Cl-terminated Si(100)-(2×1) (initially one Cl per dimer atom) with 1.7 Cl atoms per nm² replaced by F, recoil ejection of F from the surface, kick along the outward normal to the F atom, which has 1 F-Si bond to the surface and lies 0.44 Å below the highest atom, 1.18 nm² cell at 0 K by r²SCAN molecular dynamics (remark: this method missed its lab check on differences between elements' cohesive energies) → Eth for recoil ejection 6.74 eV, ratio of threshold recoil energy to frozen-atom removal energy 1.17